First-principles data

- In2SeS in P4/mmm, 1 + 1 superlattice: MACE-MPA-0 (machine-learned potential) bulk modulus K 28 GPa
- CdMgRbCsSb2 in #6, superlattice with 2/2 periodicity: PET-OMAD-S (machine-learned potential) bulk modulus K 19 GPa
- LaYCd6 in P4/mmm, 1 + 1 superlattice: PET-OMAD-S (machine-learned potential) bulk modulus K 56 GPa
- SrNaSb in #216: PBEsol bulk modulus K 26 GPa
- AlGaN2 in P3m1, 3 + 3 superlattice: PET-MAD-S 1.6 (machine-learned potential) bulk modulus K 192 GPa
- Ni6PtMn in #123, superlattice with 1/1 periodicity: r2SCAN (remark: doubtful) bulk modulus K 203 GPa
- Ga2Pt4VZr in #187, superlattice with 1/1 periodicity: PET-OMat-S (machine-learned potential) bulk modulus K 176 GPa
- WZr2SiGe in #26, superlattice with 2/2 periodicity: PET-MAD-S 1.6 (machine-learned potential) bulk modulus K 151 GPa